Calculated properties

* amorphous SiO2 with 4.1 OH per 100 Å² of surface, dicarbonyl(cyclopentadienyl)(ethyl)ruthenium adsorbed, 1.45 nm² supercell: HSE06-D3(BJ)//r2SCAN+rVV10 (remark: not checked against measurements; one patch of a glass that a learned potential made; the slab has a lower form) molecular ΔE_ads (negative for binding) -1.16 eV
* bare W(110), tricarbonyl(trimethylenemethane)ruthenium adsorbed on a full inhibitor layer of 3-hexyne (bound by hexyne → C6H9* + ½ H2; 3.4 per nm²), less one molecule per cell,, 1.48 nm² cell: r2SCAN+rVV10 (remark: not checked against measurements) molecular ΔE_ads (negative for binding) -1.06 eV
* clean Ru(0001) surface, HfI4 adsorbed on a full inhibitor layer of aniline (bound by aniline → C6H6N* + ½ H2; 1.9 per nm²), 1.57 nm² supercell: r2SCAN+rVV10 (remark: not checked against measurements) molecular ΔE_ads (negative for binding) -1.99 eV
* β-Si3N4(0001) slab carrying 6.0 OH and 6.0 NH surface groups per nm², tricarbonyl(cycloheptatriene)molybdenum adsorbed, 1.50 nm² supercell: rev-vdW-DF2//r2SCAN+rVV10 (remark: not checked against measurements; the slab has a lower form) molecular ΔE_ads (negative for binding) -0.66 eV